Calculated properties

LaYMn4Si4 (P4/mmm) by DFT-r2SCAN -> computed E$_{g}$ 0.00 eV
TiSn$_{2}$O$_{6}$ (P4$_{2}$/mnm, tetragonal) by DFT-r2SCAN -> ΔH$_{f}$ -2.33 eV per atom
Cr$_{2}$Th$_{3}$N$_{6}$ (I4/mmm, tetragonal), (101) facet by DFT-r2SCAN -> WF 3.41 eV
SrCuBi (P6$_{3}$/mmc, hexagonal) by DFT-r2SCAN (remark: with spin-orbit coupling) -> energy above the lowest-energy combination of other phases 52 meV per atom